crystal & space group & case & functional & remark & ΔE_seg (site adjacent to the fault plane, nearest position, negative = segregation favored) [eV] \\
\hline
hexagonal ruthenium (Ru) & P63/mmc, No. 194 & Y substituting for Ru at the unstable stacking fault for 1/3[-12-10] slip on (10-10) & RPBE on r2SCAN geometries & not checked against measurements; the reference site may not be converged & -1.304 \\